First-principles data

Ba$_{3}$Se$_{2}$Po (P$\bar{3}$m1, #164) / DFT-PBEsol / electron effective mass m*: 0.38 m0
C15 Pt$_{2}$Pu, point defect Pt$_{\mathrm{Pu}}$ (q = 0), 24-atom cell, Pt-rich / DFT-PBEsol / ΔE$_{f}$: -0.60 eV
InRh$_{2}$Y$_{3}$ (P4/mmm, #123), (110) facet, 9.5 Å film / DFT (LDA) (remark: doubtful) / density of states N(E) averaged over approximately E$_{F}$ ± 0.2 eV: 0.779 states/eV per atom
GaRu$_{3}$Ti$_{2}$ (P$\bar{3}$m1, #164), point defect Ti$_{\mathrm{Ru}}$ (q = 0) (next to 1 Ga, 6 Ru and 7 Ti), 36-atom cell, from the pure elements / DFT-PBEsol / ΔE$_{f}$: 0.98 eV
RbLiH2Br4 (I222) / DFT-HSE06 / formation enthalpy: -1.06 eV atom⁻¹
Na2SrCoO4 (I-4), (100) surface, 14.2 Å film / DFT-r2SCAN / calculated bandgap energy: 0.19 eV
HfNiCuIn (F-43m), Ti substituting for Hf, 1 in 8 / HSE12 / density of states N(E) averaged over approximately E$_{F}$ ± 0.4 eV: 0.235 states/eV per atom
Yb3PbO (Pm-3m), Sc substituting for Yb, 4.17% Sc / DFT-r2SCAN (remark: doubtful) / lattice parameter a: 4.772 angstrom / average nearest-neighbor distance at the 2-coordinate dopant site: 2.241 angstrom / volumetric strain based on volume per atom: -1.040 %